Calculated properties

Task: estimate the r²SCAN+rVV10 result for the reaction [C6H7N]* + HfCl4 → [C6H7N]·HfCl4 at a full inhibitor layer of aniline (bound by aniline → aniline*; 3.3 per nm²) on a-HfO2 (F coverage: 6.7 nm⁻²) (in-plane cell area 1.19 nm²) (remark: an unconfirmed saddle; one patch of a glass that a learned potential made; the slab has a lower form).
Answer: reacting Hf-N distance at the transition state (shorter of two) 3.49 Å and reacting Hf-N distance at the transition state (longer of two) 3.64 Å